First-principles data

## aqueous SiCl(OH)₂-Cl + F⁻ reaction (Si–Cl scission), 3 extra explicit H2O, [etchant] = 1 M, associative pathway
ωB97M-V/C-PCM//B3LYP-D4 results
remark: this method missed its lab check; the change with temperature is unreliable
log10(k_Eyring/s⁻¹) per bond at 80 °C with 1 mol/L etchant: 8.2

## solid Mo(C5H8N2)2(C5H7N2)2(NtBu)2 (C5H8N2 has SMILES Cc1cc(C)[nH]n1, C5H7N2 has SMILES Cc1cc(C)[n-]n1), molecular crystal, space group Pc, 2 formula units per primitive cell
PBE0-D4//rev-vdW-DF2 results
remark: the same calculation in rev-vdW-DF2 missed its lab check on differences between like compounds
ΔE_sub (static, no vibrations): 145.1 kJ mol⁻¹
molar enthalpy of sublimation at T = 298 K, taken as the electronic sublimation energy minus 2RT: 140.1 kJ mol⁻¹
D4 dispersion correction to the static sublimation energy: 172.8 kJ mol⁻¹

## amorphous HfO2 with 6.7 OH per nm², surface Hf atom (bonded to 6 O, and to 2 O of the adsorbate; 3.1 Å below the adsorbate-free surface's top heavy atom) beside reacted tBuCOOH (split into C5H9O2 (on Hf) and H (on O)), coverage 0.84 per nm²
PBEsol ΔSCF on r²SCAN+rVV10 geometries results
remark: its lab check passed, but had no case like this; one small patch, and a learned potential made the glass; its calibration, in a metal, may not carry over; other products may be lower; less sure for a transition metal in a compound
BE(Hf 4f7/2) relative to E_vac of the surface prior to adsorption (single-line experimental calibration): 20.55 eV

## aqueous F⁻ attack on cluster-modeled low-k organosilicate (SiF₃-CH₃) with Si-C bond rupture, 1 further explicit water, etchant at 1 mol/L, associative path
ωB97M-V/SMD//B3LYP-D4 results
remark: this method missed its lab check; the change with temperature is unreliable; with so few waters the separated reactants lie too high, so the etchant seems too reactive
Δ‡G at 80 °C (greatest increase from the reactants or any preceding local minimum): 133.1 kJ mol⁻¹
log10(k_Eyring/s⁻¹) per bond at 80 °C with 1 mol/L etchant: -6.8

## the gas-phase reaction Ru(CO)4(PH3) → Ru(CO)3(PH3) + CO
r²SCAN-D4//PBE0-D3(BJ) results
remark: this method missed its lab check
enthalpy of bond dissociation at 298 K: 148.9 kJ mol⁻¹

## ZrO₂ in the polar orthorhombic Pca2₁ phase with Y on 12.5% of the cation sublattice, layered by filling adjacent cation planes ⊥ b in turn, and charge-compensating vacancies on 3.12% of O sites, fully relaxed Zr₂₈Y₄O₆₂ supercell, single-domain, x_1 along the long axis and x_3 along P, with P referenced to fluorite
r²SCAN+rVV10 results
remark: not checked against measurements; the polar phase is strongly distorted; functionals disagree widely
d33: -0.1 pm/V
substrate-clamped piezoelectric response d33,f along c: -0.85 pm/V

## F-Si(110) surface with each top Si atom singly terminated, etch step (*Si)(*SiF)SiF2 + HF(g) → (*Si)SiF3 + *SiHF (HF breaking the Si-Si chain bond; once the site has reacted with 1 F2), 1.25 nm² surface cell
transition-state theory on RPBE//r²SCAN+rVV10 results
remark: r2SCAN+rVV10 missed its lab check on barriers
log10(r/s⁻¹) for barrier crossing per vacant site from the gas at 1 Torr and 25 °C: -24.7
log10(r/s⁻¹) for barrier crossing per vacant site from the gas at 1 Torr and 250 °C: -13.0
log10(r/s⁻¹) for barrier crossing per vacant site from the gas at 1 Torr and 600 °C: -6.7

## the gas-phase dissociative ionization e⁻ + W(CO)4(N2) → W(CO)3(N2)⁺ + CO + 2 e⁻
ωB97M-V//ωB97X-D3(BJ) results
remark: not checked against measurements; far from the other functionals
reaction threshold energy from thermochemistry at 0 K: 9.41 eV